Simulation summary

Neutral V_La in La2AgCu4Ge3 [P-4m2, No. 115] (30-atom simulation cell, with respect to the elemental phases) was studied in r²SCAN (remark: doubtful), where its formation energy equals 4.5 eV. Within r2SCAN+rVV10, neutral V_S in Pd2Te2SeS [P21, No. 4] (24-atom simulation cell, with respect to the elemental phases) is found to have a formation energy of 2.2 eV. A neutral Ge vacancy in LaGaGe [P3m1] (24-atom cell, from the pure elements) was studied in LDA, where its formation energy equals 1.8 eV. Neutral Au_Sn in AuSn2Sb [R-3m, No. 166] (28-atom simulation cell, with respect to the elemental phases) was studied in PBEsol, where its formation energy equals 0.3 eV. Neutral Y_i in Y5Rh2Pt [Fmmm, No. 69] (32-atom simulation cell, with respect to the elemental phases) was studied in MS-B86bl (remark: doubtful: it includes the strain energy of another functional's geometry), where its formation energy equals 2.9 eV. Neutral Hf_i in CaHf3N4 [P63/mmc, No. 194] (48-atom simulation cell, with respect to the elemental phases) was studied in MS-B86bl (remark: doubtful: it includes the strain energy of another functional's geometry), where its formation energy equals 8.0 eV. Neutral V_Zr in ZrAuInSn [Pmmm, No. 47] (32-atom simulation cell, with respect to the elemental phases) was studied in r²SCAN, where its formation energy equals 1.2 eV. A neutral O interstitial in Mg2Si [P4/nmm] (24-atom cell, Mg-rich) was studied in PBEsol, where its formation energy equals -3.7 eV. Neutral N_i in SrRh2Ga2 [I4/mmm, No. 139] (25-atom simulation cell, with respect to the elemental phases) was studied in PET-OMat-S (machine-learned potential), where its formation energy equals 0.7 eV. Within PBEsol, neutral V_Ti in ZrTiSi2Se2 [P4mm, No. 99] (48-atom simulation cell, with respect to the elemental phases) (remark: doubtful) is found to have a formation energy of 3.7 eV. Neutral V_Si (site 2 of 6) in SnSi6C [P3m1, No. 156] (32-atom simulation cell, with respect to the elemental phases) was studied in LDA (remark: doubtful: it includes the strain energy of another functional's geometry), where its formation energy equals 2.8 eV. A neutral Te vacancy (site 3 of 3) in Cd8S5Te3 [Cm] (32-atom cell, from the pure elements) was studied in LDA (remark: doubtful: it includes the strain energy of another functional's geometry), where its formation energy equals 2.6 eV. Neutral Al_As (site 1 of 3) in Ga4Al2P3As3 [Pm, No. 6] (24-atom simulation cell, with respect to the elemental phases) was studied in SOGGA11 (remark: doubtful: it includes the strain energy of another functional's geometry), where its formation energy equals 2.8 eV. Within MACE-MPA-0 (machine-learned potential), a neutral Ta interstitial in TaNiTe2 [Pmna] (32-atom cell, from the pure elements) (remark: doubtful: it includes the strain energy of another functional's geometry) is found to have a formation energy of 2.2 eV. Within PET-OMat-S (machine-learned potential), a neutral As vacancy in Nb5B2As [Fmmm] (32-atom cell, from the pure elements) is found to have a formation energy of 4.4 eV. Neutral V_Ba in BaClBr [Pnma, No. 62] (24-atom simulation cell, with respect to the elemental phases) was studied in LDA (remark: doubtful: it includes the strain energy of another functional's geometry), where its formation energy equals 8.1 eV. Within MS-B86bl, neutral V_Si (next to 2 Mo, 6 Si, 2 Ta and 2 Ti) in TiMo2TaSi4 [Pmm2, No. 25] (32-atom simulation cell, with respect to the elemental phases) (remark: doubtful: it includes the strain energy of another functional's geometry) is found to have a formation energy of 2.2 eV. A neutral Sc interstitial in BaScB2O6 [R-3] (30-atom cell, from the pure elements) was studied in OFR2 (remark: doubtful: it includes the strain energy of another functional's geometry), where its formation energy equals -8.4 eV. Within r²SCAN, neutral V_Al (8-fold site) in Fe2AlSi [Pm-3m, No. 221] (32-atom simulation cell, with respect to the elemental phases) is found to have a formation energy of 2.2 eV. Within r²SCAN, neutral Sc_Hf in Sc3Hf2ZrN6 [C2/m, No. 12] (36-atom simulation cell, with respect to the elemental phases) (remark: doubtful) is found to have a formation energy of -0.7 eV. Within r²SCAN, a neutral Ti vacancy (site 2 of 3) in Zr3Ta2Ti3Si8 [Pm] (32-atom cell, from the pure elements) is found to have a formation energy of 2.9 eV. Within PBEsol, neutral Cu_i in RuTlTeO6 [P312, No. 149] (27-atom simulation cell, with respect to the elemental phases) is found to have a formation energy of 0.7 eV. A neutral Ba vacancy in BaAuIn2Si [I4mm] (25-atom cell, from the pure elements) was studied in SOGGA (remark: doubtful: it includes the strain energy of another functional's geometry), where its formation energy equals 3.7 eV. Neutral F_i in lanthanum diselenide [C2/m, No. 12] (Se-rich limit, 24-atom supercell) was studied in PBEsol, where its formation energy equals -2.2 eV. Neutral F_i in ZrSSe [Pnma, No. 62] (24-atom simulation cell, with respect to the elemental phases) was studied in PET-MAD-S 1.6 (machine-learned potential), where its formation energy equals -2.9 eV. Within HSE06, a neutral Nb vacancy (site 4 of 4) in TaNb7N5 [Amm2] (26-atom cell, from the pure elements) (remark: doubtful: it includes the strain energy of another functional's geometry) is found to have a formation energy of 2.5 eV. Within PET-MAD-S 1.6 (machine-learned potential), neutral F_i in Sc4C2F [R-3m, No. 166] (28-atom simulation cell, with respect to the elemental phases) (remark: doubtful: the cells may differ in a second way, such as a distortion that only some of them made, so their differences needn't come from the stated change) is found to have a formation energy of -5.9 eV. Within r²SCAN, neutral V_Te (site 1 of 3) in MgSn4Te5 [C2/m, No. 12] (30-atom simulation cell, with respect to the elemental phases) is found to have a formation energy of 2.2 eV. Within HSE06, neutral O_i in HfNiZn11 [P-1, No. 2] (26-atom simulation cell, with respect to the elemental phases) (remark: doubtful: it includes the strain energy of another functional's geometry) is found to have a formation energy of -1.0 eV. Within PET-MAD-S 1.6 (machine-learned potential), a neutral H interstitial in ScTl2BiS4 [P2/m] (32-atom cell, from the pure elements) is found to have a formation energy of 1.0 eV. Within GAM, neutral V_K in KZnSb [P-6m2, No. 187] (24-atom simulation cell, with respect to the elemental phases) (remark: doubtful) is found to have a formation energy of 1.4 eV. Neutral In_i in La10In3Sb3 [P-62m, No. 189] (32-atom simulation cell, with respect to the elemental phases) was studied in PBEsol, where its formation energy equals -1.1 eV.